Computed values

According to optB88-vdW//rev-vdW-DF2, atomic O adsorbed on Mo(110) precovered with 1.1 PhEt per nm² (1.75 nm² cell, PhEt: ethylbenzene) (remark: the same calculation in rev-vdW-DF2 missed its lab check on clean surfaces; the clean surface's cell may differ in width) has an E$_{ads}$ − E$_{ads}$(clean surface), positive if weaker of -0.03 eV.

According to RPBE//rev-vdW-DF2, Ir(MeCp)(cod) adsorbed on Ir(111) precovered with 5.6 NH per nm² (1.61 nm² cell, cod: 1,5-cyclooctadiene) (remark: the same calculation in rev-vdW-DF2 missed its lab check on clean surfaces; the layer has a lower arrangement that the search missed; the search may have missed a lower arrangement of the layer; it binds differently on the clean surface) has an E$_{ads}$ − E$_{ads}$(clean surface), positive if weaker of -0.09 eV.